## CsCl-type RhSc(110) slab, sites: 2
the study of adsorption in the RPA (on RPBE's orbitals and structures) results
energy of CO on one atom less that at its best other site, in the RPA: -0.21 eV

## GaCrB(010) slab (#63), sites: 2
the study of adsorption in the RPA (on RPBE's orbitals and structures) results
energy of CO on one atom less that at its best other site, in the RPA: 0.16 eV

## Rh$_4$NbMg$_4$Sc(010) slab (#65), sites: 2
the study of adsorption in the RPA (on RPBE's orbitals and structures) results
energy of CO on one atom less that at its best other site, in the RPA: 0.16 eV

## PtGa (P63/mmc), (10-10) surface, sites: 2
the study of adsorption in the RPA (on RPBE's orbitals and structures) results
energy of CO on one atom less that at its best other site, in the RPA: 0.03 eV

## Rh2GaBi (P4/nmm), (001) surface, sites: 2
the study of adsorption in the RPA (on RPBE's orbitals and structures) results
energy of CO on one atom less that at its best other site, in the RPA: 0.67 eV

## Ta2Au2C (P-3m1), (0001) surface, sites: 2
the study of adsorption in the RPA (on RPBE's orbitals and structures) results
energy of CO on one atom less that at its best other site, in the RPA: -0.38 eV